First-principles data

AlSbSSe3 in P1, no. 1 | HSE06 hybrid DFT | calculated minimum direct band gap: 2.479 eV
SrCaPt4Sb4 in P4mm, no. 99 | HSE06 hybrid DFT | mean density of states in a window of roughly ±0.2 eV centred on EF: 0.392 states/eV per atom
HfPt2S3Se3 in P3m1 | r2SCAN+D3(BJ) | hole effective mass (harmonic mean over directions): 0.354 m_e | polycrystalline shear modulus in the Voigt-Reuss-Hill approximation: 32.21 GPa | Hill Young's modulus EH: 78.12 GPa | elastic stiffness c11: 172.5 GPa | elastic stiffness c12: 43.84 GPa
CoMn7 in Fm-3m, no. 225 | r2SCAN+rVV10 (remark: not the ground state; doubtful) | volume per atom: 10 A^3/atom